When the gas-phase ligand exchange VCl4 + AlH(CH3)2 → VHCl3 + Al(CH3)2Cl is calculated with collision theory for hard spheres 5 Å across (remark: not checked against measurements; no saddle was found, and the real rate may be far lower), the base-10 logarithm of an upper limit to the limiting high-pressure rate constant k∞ in cm³ molecule⁻¹ s⁻¹ at 100 °C is -9.5, the base-10 logarithm of an upper limit to the limiting high-pressure rate constant k∞ in cm³ molecule⁻¹ s⁻¹ at 200 °C is -9.4, the base-10 logarithm of an upper limit to the limiting high-pressure rate constant k∞ in cm³ molecule⁻¹ s⁻¹ at 300 °C is -9.4 and the base-10 logarithm of an upper limit to the limiting high-pressure rate constant k∞ in cm³ molecule⁻¹ s⁻¹ at 400 °C is -9.4.
When the homogeneous gas reaction in which NbH2F3 and BH3 swap ligands to yield NbH3F2 and BH2F is calculated with collision theory for hard spheres 5 Å across (remark: not checked against measurements; no saddle was found, and the real rate may be far lower; the pair may be trapped as a complex), the base-10 logarithm of an upper limit to the limiting high-pressure rate constant k∞ in cm³ molecule⁻¹ s⁻¹ at 100 °C is -9.2, the base-10 logarithm of an upper limit to the limiting high-pressure rate constant k∞ in cm³ molecule⁻¹ s⁻¹ at 200 °C is -9.2, the base-10 logarithm of an upper limit to the limiting high-pressure rate constant k∞ in cm³ molecule⁻¹ s⁻¹ at 300 °C is -9.1 and the base-10 logarithm of an upper limit to the limiting high-pressure rate constant k∞ in cm³ molecule⁻¹ s⁻¹ at 400 °C is -9.1.
We ran collision-limit rate theory on CCSD(T)//ωB97X-D3(BJ) on the protolytic elimination of HCl from Zr(NH2)2Cl2 + NH3 to form Zr(NH2)3Cl in the gas phase (remark: the same calculation in ωB97M-V missed its lab check on rates; no saddle was found, and the real rate may be far lower) and found that its base-10 logarithm of an upper limit to the limiting high-pressure rate constant k∞ in cm³ molecule⁻¹ s⁻¹ at 100 °C is -22.7, its base-10 logarithm of an upper limit to the limiting high-pressure rate constant k∞ in cm³ molecule⁻¹ s⁻¹ at 200 °C is -19.9, its base-10 logarithm of an upper limit to the limiting high-pressure rate constant k∞ in cm³ molecule⁻¹ s⁻¹ at 300 °C is -18.0 and its base-10 logarithm of an upper limit to the limiting high-pressure rate constant k∞ in cm³ molecule⁻¹ s⁻¹ at 400 °C is -16.6.
We ran collision-limit rate theory on r2SCAN-D4//ωB97X-D3(BJ) on the gas-phase ligand exchange MnCp2 + AlCl3 → MnCpCl + AlCpCl2 (remark: not checked against measurements; no saddle was found, and the real rate may be far lower; a ground state's spin is unsure; one step's saddle wasn't found in DFT; the pair may be trapped as a complex) and found that its base-10 logarithm of an upper limit to the limiting high-pressure rate constant k∞ in cm³ molecule⁻¹ s⁻¹ at 100 °C is -9.7, its base-10 logarithm of an upper limit to the limiting high-pressure rate constant k∞ in cm³ molecule⁻¹ s⁻¹ at 200 °C is -9.6, its base-10 logarithm of an upper limit to the limiting high-pressure rate constant k∞ in cm³ molecule⁻¹ s⁻¹ at 300 °C is -9.6 and its base-10 logarithm of an upper limit to the limiting high-pressure rate constant k∞ in cm³ molecule⁻¹ s⁻¹ at 400 °C is -9.5.
When the gas-phase oxidative addition Ru(acac)2(CO) + SiH2Cl2 → RuH(SiHCl2)(acac)2(CO) (acac: acetylacetonate) is calculated with collision-limit rate theory on r2SCAN-D4//ωB97X-D3(BJ) (remark: the same calculation in ωB97M-V missed its lab check on rates; no saddle was found, and the real rate may be far lower; may be far slower at low pressure; a second search found a slower path, over a saddle; the bond is only partly broken in the product), the base-10 logarithm of an upper limit to the limiting high-pressure rate constant k∞ in cm³ molecule⁻¹ s⁻¹ at 100 °C is -9.6, the base-10 logarithm of an upper limit to the limiting high-pressure rate constant k∞ in cm³ molecule⁻¹ s⁻¹ at 200 °C is -9.5, the base-10 logarithm of an upper limit to the limiting high-pressure rate constant k∞ in cm³ molecule⁻¹ s⁻¹ at 300 °C is -9.5 and the base-10 logarithm of an upper limit to the limiting high-pressure rate constant k∞ in cm³ molecule⁻¹ s⁻¹ at 400 °C is -9.5.
We ran collision-limit rate theory on PBE0-D3(BJ)//ωB97X-D3(BJ) on InF3 + (CH3)3CNH2 → In((CH3)3CNH)F2 + HF (protonolysis, gas phase) (remark: the same calculation in ωB97M-V missed its lab check on rates; no saddle was found, and the real rate may be far lower; the pair may be trapped as a complex) and found that its base-10 logarithm of an upper limit to the limiting high-pressure rate constant k∞ in cm³ molecule⁻¹ s⁻¹ at 100 °C is -12.1, its base-10 logarithm of an upper limit to the limiting high-pressure rate constant k∞ in cm³ molecule⁻¹ s⁻¹ at 200 °C is -11.8, its base-10 logarithm of an upper limit to the limiting high-pressure rate constant k∞ in cm³ molecule⁻¹ s⁻¹ at 300 °C is -11.5 and its base-10 logarithm of an upper limit to the limiting high-pressure rate constant k∞ in cm³ molecule⁻¹ s⁻¹ at 400 °C is -11.3.
When the gas-phase protolysis Co(acac)2 + HN(CH3)2 → Co(N(CH3)2)(acac) + Hacac (Hacac: acetylacetone (enol), acac: acetylacetonate) is calculated with collision-limit rate theory on r2SCAN-D4//ωB97X-D3(BJ) (remark: the same calculation in ωB97M-V missed its lab check on rates; no saddle was found, and the real rate may be far lower), the base-10 logarithm of an upper limit to the limiting high-pressure rate constant k∞ in cm³ molecule⁻¹ s⁻¹ at 100 °C is -27.0, the base-10 logarithm of an upper limit to the limiting high-pressure rate constant k∞ in cm³ molecule⁻¹ s⁻¹ at 200 °C is -22.9, the base-10 logarithm of an upper limit to the limiting high-pressure rate constant k∞ in cm³ molecule⁻¹ s⁻¹ at 300 °C is -20.3 and the base-10 logarithm of an upper limit to the limiting high-pressure rate constant k∞ in cm³ molecule⁻¹ s⁻¹ at 400 °C is -18.4.
We ran collision-limit rate theory on ωB97M-V//ωB97X-D3(BJ) on the gas-phase ligand exchange ScHCl2 + SiH4 → ScH2Cl + SiH3Cl (remark: not checked against measurements; no saddle was found, and the real rate may be far lower) and found that its base-10 logarithm of an upper limit to the limiting high-pressure rate constant k∞ in cm³ molecule⁻¹ s⁻¹ at 100 °C is -27.9, its base-10 logarithm of an upper limit to the limiting high-pressure rate constant k∞ in cm³ molecule⁻¹ s⁻¹ at 200 °C is -23.7, its base-10 logarithm of an upper limit to the limiting high-pressure rate constant k∞ in cm³ molecule⁻¹ s⁻¹ at 300 °C is -21.0 and its base-10 logarithm of an upper limit to the limiting high-pressure rate constant k∞ in cm³ molecule⁻¹ s⁻¹ at 400 °C is -19.1.
We ran collision-limit rate theory on PW6B95-D3(BJ)//ωB97X-D3(BJ) on the protolytic elimination of HCl from ScClF2 + HF to form ScF3 in the gas phase (remark: the same calculation in ωB97M-V missed its lab check on rates; no saddle was found, and the real rate may be far lower) and found that its base-10 logarithm of an upper limit to the limiting high-pressure rate constant k∞ in cm³ molecule⁻¹ s⁻¹ at 100 °C is -9.3, its base-10 logarithm of an upper limit to the limiting high-pressure rate constant k∞ in cm³ molecule⁻¹ s⁻¹ at 200 °C is -9.2, its base-10 logarithm of an upper limit to the limiting high-pressure rate constant k∞ in cm³ molecule⁻¹ s⁻¹ at 300 °C is -9.2 and its base-10 logarithm of an upper limit to the limiting high-pressure rate constant k∞ in cm³ molecule⁻¹ s⁻¹ at 400 °C is -9.2.
When the protolytic elimination of HI from HfH3I + H2 to form HfH4 in the gas phase is calculated with collision-limit rate theory on r2SCAN-D4//ωB97X-D3(BJ) (remark: the same calculation in ωB97M-V missed its lab check on rates; no saddle was found, and the real rate may be far lower), the base-10 logarithm of an upper limit to the limiting high-pressure rate constant k∞ in cm³ molecule⁻¹ s⁻¹ at 100 °C is -36.9, the base-10 logarithm of an upper limit to the limiting high-pressure rate constant k∞ in cm³ molecule⁻¹ s⁻¹ at 200 °C is -31.0, the base-10 logarithm of an upper limit to the limiting high-pressure rate constant k∞ in cm³ molecule⁻¹ s⁻¹ at 300 °C is -27.2 and the base-10 logarithm of an upper limit to the limiting high-pressure rate constant k∞ in cm³ molecule⁻¹ s⁻¹ at 400 °C is -24.5.
We ran collision-limit rate theory on CCSD(T)//ωB97X-D3(BJ) on the protolytic elimination of HF from TaF5 + CH3SH to form Ta(CH3S)F4 in the gas phase (remark: the same calculation in ωB97M-V missed its lab check on rates; no saddle was found, and the real rate may be far lower) and found that its base-10 logarithm of an upper limit to the limiting high-pressure rate constant k∞ in cm³ molecule⁻¹ s⁻¹ at 100 °C is -18.4, its base-10 logarithm of an upper limit to the limiting high-pressure rate constant k∞ in cm³ molecule⁻¹ s⁻¹ at 200 °C is -16.6, its base-10 logarithm of an upper limit to the limiting high-pressure rate constant k∞ in cm³ molecule⁻¹ s⁻¹ at 300 °C is -15.4 and its base-10 logarithm of an upper limit to the limiting high-pressure rate constant k∞ in cm³ molecule⁻¹ s⁻¹ at 400 °C is -14.5.
We ran collision-limit rate theory on ωB97M-V//ωB97X-D3(BJ) on the homogeneous gas reaction in which ScH2Br and AlH3 swap ligands to yield ScH3 and AlH2Br (remark: not checked against measurements; no saddle was found, and the real rate may be far lower; the pair may be trapped as a complex) and found that its base-10 logarithm of an upper limit to the limiting high-pressure rate constant k∞ in cm³ molecule⁻¹ s⁻¹ at 100 °C is -18.8, its base-10 logarithm of an upper limit to the limiting high-pressure rate constant k∞ in cm³ molecule⁻¹ s⁻¹ at 200 °C is -16.7, its base-10 logarithm of an upper limit to the limiting high-pressure rate constant k∞ in cm³ molecule⁻¹ s⁻¹ at 300 °C is -15.4 and its base-10 logarithm of an upper limit to the limiting high-pressure rate constant k∞ in cm³ molecule⁻¹ s⁻¹ at 400 °C is -14.5.
We ran collision-limit rate theory on ωB97M-V//ωB97X-D3(BJ) on the homogeneous gas reaction AlH(CH3)2 + Br → Al(CH3)2 + HBr (abstraction by Br) (remark: no saddle was found, and the real rate may be far lower; the pair may be trapped as a complex) and found that its base-10 logarithm of an upper limit to the limiting high-pressure rate constant k∞ in cm³ molecule⁻¹ s⁻¹ at 100 °C is -9.6, its base-10 logarithm of an upper limit to the limiting high-pressure rate constant k∞ in cm³ molecule⁻¹ s⁻¹ at 200 °C is -9.5, its base-10 logarithm of an upper limit to the limiting high-pressure rate constant k∞ in cm³ molecule⁻¹ s⁻¹ at 300 °C is -9.5 and its base-10 logarithm of an upper limit to the limiting high-pressure rate constant k∞ in cm³ molecule⁻¹ s⁻¹ at 400 °C is -9.4.
We ran collision-limit rate theory on ωB97M-V//ωB97X-D3(BJ) on the gas-phase protolysis Ni(tmeda)Cl2 + CH3CH(CH3)OH → Ni(CH3CH(CH3)O)(tmeda)Cl + HCl (tmeda: tetramethylethylenediamine) (remark: this method missed its lab check on rates; no saddle was found, and the real rate may be far lower) and found that its base-10 logarithm of an upper limit to the limiting high-pressure rate constant k∞ in cm³ molecule⁻¹ s⁻¹ at 100 °C is -24.8, its base-10 logarithm of an upper limit to the limiting high-pressure rate constant k∞ in cm³ molecule⁻¹ s⁻¹ at 200 °C is -22.0, its base-10 logarithm of an upper limit to the limiting high-pressure rate constant k∞ in cm³ molecule⁻¹ s⁻¹ at 300 °C is -20.2 and its base-10 logarithm of an upper limit to the limiting high-pressure rate constant k∞ in cm³ molecule⁻¹ s⁻¹ at 400 °C is -18.9.
When the homogeneous gas reaction in which ZrH2Cl2 and AlH3 swap ligands to yield ZrH3Cl and AlH2Cl is calculated with collision-limit rate theory on CCSD(T)//ωB97X-D3(BJ) (remark: not checked against measurements; no saddle was found, and the real rate may be far lower; the pair may be trapped as a complex), the base-10 logarithm of an upper limit to the limiting high-pressure rate constant k∞ in cm³ molecule⁻¹ s⁻¹ at 100 °C is -17.4, the base-10 logarithm of an upper limit to the limiting high-pressure rate constant k∞ in cm³ molecule⁻¹ s⁻¹ at 200 °C is -15.5, the base-10 logarithm of an upper limit to the limiting high-pressure rate constant k∞ in cm³ molecule⁻¹ s⁻¹ at 300 °C is -14.3 and the base-10 logarithm of an upper limit to the limiting high-pressure rate constant k∞ in cm³ molecule⁻¹ s⁻¹ at 400 °C is -13.4.
We ran collision-limit rate theory on ωB97M-V//ωB97X-D3(BJ) on the homogeneous gas reaction in which Hf(CH3)2Cl2 and Al(CH3)3 swap ligands to yield Hf(CH3)3Cl and Al(CH3)2Cl (remark: not checked against measurements; no saddle was found, and the real rate may be far lower; a second search found a slower path, over a saddle) and found that its base-10 logarithm of an upper limit to the limiting high-pressure rate constant k∞ in cm³ molecule⁻¹ s⁻¹ at 100 °C is -13.4, its base-10 logarithm of an upper limit to the limiting high-pressure rate constant k∞ in cm³ molecule⁻¹ s⁻¹ at 200 °C is -12.4, its base-10 logarithm of an upper limit to the limiting high-pressure rate constant k∞ in cm³ molecule⁻¹ s⁻¹ at 300 °C is -11.7 and its base-10 logarithm of an upper limit to the limiting high-pressure rate constant k∞ in cm³ molecule⁻¹ s⁻¹ at 400 °C is -11.2.
When the gas-phase ligand exchange ScCp2Cl + Si2H6 → ScHCp2 + SiH3SiH2Cl is calculated with collision-limit rate theory on PW6B95-D3(BJ)//ωB97X-D3(BJ) (remark: not checked against measurements; no saddle was found, and the real rate may be far lower), the base-10 logarithm of an upper limit to the limiting high-pressure rate constant k∞ in cm³ molecule⁻¹ s⁻¹ at 100 °C is -27.6, the base-10 logarithm of an upper limit to the limiting high-pressure rate constant k∞ in cm³ molecule⁻¹ s⁻¹ at 200 °C is -23.6, the base-10 logarithm of an upper limit to the limiting high-pressure rate constant k∞ in cm³ molecule⁻¹ s⁻¹ at 300 °C is -20.9 and the base-10 logarithm of an upper limit to the limiting high-pressure rate constant k∞ in cm³ molecule⁻¹ s⁻¹ at 400 °C is -19.1.
When YCl3 + (CH3)3CNH2 → Y((CH3)3CNH)Cl2 + HCl (protonolysis, gas phase) is calculated with collision-limit rate theory on CCSD(T)//ωB97X-D3(BJ) (remark: the same calculation in ωB97M-V missed its lab check on rates; no saddle was found, and the real rate may be far lower; the pair may be trapped as a complex), the base-10 logarithm of an upper limit to the limiting high-pressure rate constant k∞ in cm³ molecule⁻¹ s⁻¹ at 100 °C is -24.3, the base-10 logarithm of an upper limit to the limiting high-pressure rate constant k∞ in cm³ molecule⁻¹ s⁻¹ at 200 °C is -21.3, the base-10 logarithm of an upper limit to the limiting high-pressure rate constant k∞ in cm³ molecule⁻¹ s⁻¹ at 300 °C is -19.3 and the base-10 logarithm of an upper limit to the limiting high-pressure rate constant k∞ in cm³ molecule⁻¹ s⁻¹ at 400 °C is -17.9.
When the gas-phase protolysis Al(CH3O)2Cl + CH3OH → Al(CH3O)3 + HCl is calculated with collision-limit rate theory on PBE0-D3(BJ)//ωB97X-D3(BJ) (remark: the same calculation in ωB97M-V missed its lab check on rates; no saddle was found, and the real rate may be far lower), the base-10 logarithm of an upper limit to the limiting high-pressure rate constant k∞ in cm³ molecule⁻¹ s⁻¹ at 100 °C is -14.6, the base-10 logarithm of an upper limit to the limiting high-pressure rate constant k∞ in cm³ molecule⁻¹ s⁻¹ at 200 °C is -13.7, the base-10 logarithm of an upper limit to the limiting high-pressure rate constant k∞ in cm³ molecule⁻¹ s⁻¹ at 300 °C is -13.2 and the base-10 logarithm of an upper limit to the limiting high-pressure rate constant k∞ in cm³ molecule⁻¹ s⁻¹ at 400 °C is -12.7.
We ran collision-limit rate theory on PBE0-D3(BJ)//ωB97X-D3(BJ) on the gas-phase protolysis Rh(acac)(cod) + HN(CH3)2 → Rh(N(CH3)2)(cod) + Hacac (Hacac: acetylacetone (enol), acac: acetylacetonate, cod: 1,5-cyclooctadiene) (remark: the same calculation in ωB97M-V missed its lab check on rates; no saddle was found, and the real rate may be far lower) and found that its base-10 logarithm of an upper limit to the limiting high-pressure rate constant k∞ in cm³ molecule⁻¹ s⁻¹ at 100 °C is -28.7, its base-10 logarithm of an upper limit to the limiting high-pressure rate constant k∞ in cm³ molecule⁻¹ s⁻¹ at 200 °C is -24.3, its base-10 logarithm of an upper limit to the limiting high-pressure rate constant k∞ in cm³ molecule⁻¹ s⁻¹ at 300 °C is -21.5 and its base-10 logarithm of an upper limit to the limiting high-pressure rate constant k∞ in cm³ molecule⁻¹ s⁻¹ at 400 °C is -19.5.
When the protolytic elimination of HCl from ZrH2Cl2 + H2 to form ZrH3Cl in the gas phase is calculated with collision-limit rate theory on PBE0-D3(BJ)//ωB97X-D3(BJ) (remark: the same calculation in ωB97M-V missed its lab check on rates; no saddle was found, and the real rate may be far lower), the base-10 logarithm of an upper limit to the limiting high-pressure rate constant k∞ in cm³ molecule⁻¹ s⁻¹ at 100 °C is -37.3, the base-10 logarithm of an upper limit to the limiting high-pressure rate constant k∞ in cm³ molecule⁻¹ s⁻¹ at 200 °C is -31.1, the base-10 logarithm of an upper limit to the limiting high-pressure rate constant k∞ in cm³ molecule⁻¹ s⁻¹ at 300 °C is -27.1 and the base-10 logarithm of an upper limit to the limiting high-pressure rate constant k∞ in cm³ molecule⁻¹ s⁻¹ at 400 °C is -24.3.